Simulation summary

Crystal  Symmetry  Method  Remark  Energy of mixing from PdCu and ZnCu in the Pm-3m structure [meV/atom]
ZnPd3Cu4  Im-3m  PET-OMat-S (machine-learned potential)  doubtful: the cell and its end members may not have kept one structure  -39.63
ZnPdCu2  P4/mmm  r2SCAN  doubtful: the cell and its end members may not have kept one structure  -157.4
Zn3PdCu4  Im-3m  r2SCAN  doubtful: the cell and its end members may not have kept one structure  -30.04